Computed values

At the r2SCAN+rVV10 level, a surface Rh atom (bonded to 9 Rh, and to Si of the adsorbate; 0.1 Å above the adsorbate-free surface's top heavy atom) beside reacted SiMeCl3 (split into CH3Cl2Si (on Rh) and Cl (on Rh)) on bare Rh(111) (coverage 1.01 per nm²) (remark: other products may be lower) shows a shortest Rh–Rh bond length of 2.64 Å, a d_max(Rh–Rh) of 2.72 Å and a bond length between surface Rh and adsorbate Si of 2.22 Å.